Formula & Symmetry & Case & Functional & Result \\
\hline
Ge2SeS & Pmc21 & - & DFT-r2SCAN & splitting between the lowest and next conduction bands at the conduction band minimum 1.59 eV; minimum splitting between the top two valence bands near the VBM 0.07 eV; m$_{h}$* along the lightest direction 0.45 mₑ; hole effective mass in the heaviest direction 1.21 mₑ; energy separation between the VBM and the opposite-spin valence band edge 0.00 eV; separation ΔE between the top valence band and the next lower band at the hole band edge 0.56 eV \\
Al$_{7}$O$_{3}$(PO$_{4}$)$_{5}$ & #5 & - & DFT-r2SCAN & mean atomic volume 13 Å3/atom \\
PdCu$_{4}$Cd$_{4}$In (11-20) & #160 & - & DFT-r2SCAN & vacuum work function 4.5 eV \\
Sr$_{4}$Ga$_{8}$Ge$_{15}$ & #121 & - & DFT-HSE06 & calculated band-gap energy 0.5 eV \\
vanadium hemicarbide (V$_{2}$C) & #136 & (101) surface plane & DFT-r2SCAN & vacuum work function 3.6 eV \\
CdBi$_{2}$ & #205 & - & r²SCAN+rVV10 & magnetic moment 0.0 μ_B/atom \\
Hf2Ti3NbN6 & C2/m & (10-1) surface & DFT-r2SCAN & surface formation energy 1.5 J/m^2 \\
K$_{3}$C$_{4}$S & #166 & - & r²SCAN+rVV10 & formation enthalpy -0.5 eV/atom \\
shandite-type Pd$_{3}$Tl$_{2}$S$_{2}$ & - & spin-orbit: if heavy & Eliashberg theory (on r²SCAN's linear response, with PBEsol's spin-orbit correction) & isotropic Eliashberg T$_{c}$ (r2SCAN, SOC-corrected where applicable) 0.2 K; anisotropic Eliashberg T$_{c}$ (r2SCAN, with any spin-orbit correction) 0.3 K; electron-phonon coupling strength from r²SCAN with any correction for spin-orbit interaction 0.43; logarithmic moment ω$_{log}$ of the Eliashberg spectral function at the r2SCAN level, after any spin-orbit correction 8.5 meV; linear specific heat coefficient γ$_{el}$ (r2SCAN, incl. any SOC correction) 10.77 mJ/(mol K²); London magnetic penetration depth of the defect-free crystal (r2SCAN plus any SOC correction) 92 nm \\
Li$_{2}$MgSc$_{4}$Ge$_{2}$Si$_{6}$O$_{24}$ & #2 & - & DFT-r2SCAN & magnetic moment 0.0 μ_B/atom \\
Mg$_{2}$BN$_{2}$Cl & #194 & temperature: 300 & Boltzmann equation in the hybrid HSE06 & mean phonon thermal conductivity at room temperature from Boltzmann transport with the HSE06 hybrid functional 9.41 W/mK; lattice contribution to the thermal conductivity at room temperature, minimized over direction (Boltzmann equation, HSE06 hybrid functional) 5.29 W/mK; ratio of maximum to minimum directional lattice thermal conductivity at room temperature from the Boltzmann transport equation with HSE06 2.17; average fractional linewidth Γ/ω at room temperature from the HSE06 phonon BTE 1.40 %; κ$_{C}$/(κ$_{P}$ + κ$_{C}$) at room temperature (phonon BTE, HSE06) 2.80 % \\
ScMgAl2 & P42/mmc & - & phonons alone in r²SCAN, at 300 K & electron λ$_{mfp}$ (300 K, r2SCAN, any SOC correction applied) 17.8 nm; intrinsic (phonon-limited) resistivity ρ$_{e}$-ph at room temperature (r²SCAN plus SOC correction, if any) 10.08 uOhm cm \\
Ho$_{2}$HfO$_{2}$N$_{2}$ & #55 & - & DFT-r2SCAN & incompressibility 189 GPa \\
Pb$_{3}$Ga$_{4}$Al$_{6}$HfO$_{20}$ & #12 & - & DFT-r2SCAN & incompressibility 116 GPa \\
Li$_{3}$Pb$_{2}$Lu$_{3}$Te$_{8}$ (01-15) & #166 & - & r²SCAN+rVV10 & surface formation energy 0.5 J/m^2 \\
La2Bi2Th5O10 & I4/mmm & - & DFT-HSE06 & mean atomic volume 18 Å3/atom \\
Cs$_{4}$PrDy$_{2}$BiSeS$_{7}$ & #156 & - & DFT-r2SCAN & density 5.14 g/cc; energy above the convex hull of competing phases 9 meV/atom \\
Pt$_{2}$MoO$_{4}$ & #15 & - & DFT-r2SCAN & mean atomic volume 12 Å3/atom \\
Ga$_{2}$Se$_{5}$ & #18 & bands: hse06, direction: fastest, kelvin: 300, field: 100, length: 50 & ensemble Monte Carlo (on r²SCAN's valleys corrected by HSE06) & μ$_{e}$ along the field (Monte Carlo) 63 cm² V⁻¹ s⁻¹ \\
Rb$_{2}$In$_{6}$As$_{4}$Se & #42 & temperature: 600, bands: hse06, carriers: holes, doping: 19 & strained cells' levels (r²SCAN, without spin-orbit coupling) & hole deformation potential 0.7 eV \\
Ag$_{3}$PSe$_{4}$ & #18 & - & r²SCAN+rVV10 & density 5.67 g/cc; energy above the convex hull of competing phases 40 meV/atom; atomisation energy per atom 3.09 eV/atom \\
MgSi$_{10}$C$_{10}$ & #160 & - & DFT-r2SCAN & κ$_{L}$ along a at room temperature (BTE, r2SCAN) 138.60 W/mK; lattice thermal conductivity along the b axis at room temperature (BTE, r2SCAN) 138.60 W/mK; lattice thermal conductivity κ$_{L}$ in the c direction at room temperature from the phonon BTE with the r2SCAN functional 50.55 W/mK; phonon mean free path at 50% cumulative lattice thermal conductivity at room temperature (BTE, r2SCAN) 94.2 nm; average lattice thermal conductivity κ$_{L}$ at room temperature without isotope scattering (Boltzmann transport equation, r2SCAN) 127.92 W/mK; Γ$_{4ph}$/Γ$_{total}$ of heat-carrying phonons at room temperature (r2SCAN, BTE) 4.4 % \\
TaIr & #63 & - & DFT-r2SCAN & magnetic moment 0.0 μ_B/atom \\
Ti3Ru3AsP2 & Pnma & - & r²SCAN+rVV10 & formation enthalpy -1.0 eV/atom \\
calcium neptunate (CaNpO$_{4}$) & #65 & - & r²SCAN+U & G 45 GPa; modulus of elasticity in tension 119 GPa \\
ZnAlGeN$_{3}$ & #20 & temperature: 300 & DFT-HSE06 & c-axis lattice thermal conductivity at room temperature from the Boltzmann transport equation with HSE06 66.62 W/mK \\
Mg4FeRh5 & P4/mmm & - & DFT-r2SCAN & magnetic moment 0.5 μ_B/atom \\
V$_{2}$Mo$_{2}$O$_{11}$ & #5 & - & r²SCAN+U & ε$_{∞}$ 5.32; lowest optical phonon frequency 67 cm⁻¹; highest Γ-point phonon frequency including LO–TO splitting 1073 cm⁻¹; highest principal index of refraction 2.54; largest principal Born effective charge of Mo 10.41 e \\
Cd2TiNbO6 & R-3 & - & DFT-HSE06 & magnetic moment 0.0 μ_B/atom \\
TiWO5 & C2/m & - & DFT-r2SCAN & formation enthalpy -2.7 eV/atom \\
Cu$_{3}$Mg$_{2}$SbO$_{6}$ & #12 & temperature: 300 & Boltzmann equation in PET-MAD, on a structure that the potential relaxed and DFT didn't & coherence (tunnelling) conductivity normalised to total κ$_{L}$ at room temperature (BTE, MLIP force constants) 1.43 %; 4-phonon scattering normalised by total scattering for heat-transporting modes at room temperature (phonon Boltzmann equation, MLFF) 12.3 %; phonon mean free path at 50% cumulative lattice thermal conductivity at room temperature (BTE, machine-learning potential) 88.7 nm; a-axis lattice thermal conductivity at room temperature (BTE, machine-learned potential) 14.44 W/mK; MLIP-BTE κ$_{l}$ ∥ b at room temperature 9.86 W/mK; c-axis lattice thermal conductivity at room temperature from the Boltzmann transport equation with a machine-learned potential 35.47 W/mK \\
YWB$_{4}$ & #55 & - & DFT-r2SCAN & G 204 GPa; modulus of elasticity in tension 472 GPa \\